Task: estimate the PBEsol result for MnPt2Ni3 (Pmmm) (at 8 GPa) (remark: doubtful).
Answer: DOS near EF (about ±0.2 eV) 1.555 states/eV per atom

Task: estimate the r2SCAN-L result for YbGa2Al2 (I4/mmm).
Answer: DOS near EF (about ±0.2 eV) 0.277 states/eV per atom

Q: What does r2SCAN give for Hf2ZnC (P63/mmc)?
A: The DOS near EF (about ±0.2 eV) is 0.477 states/eV per atom.

Q: What does r2SCAN-L give for Ta2W3 (R-3m) (-4.5% uniaxial strain along [0001], other dimensions held)?
A: The DOS near EF (about ±0.2 eV) is 0.518 states/eV per atom, the energy difference ΔE with respect to the unstrained lattice is 50.30 meV/atom and the stress along the uniaxial loading direction (positive for tension) is -22.70 GPa.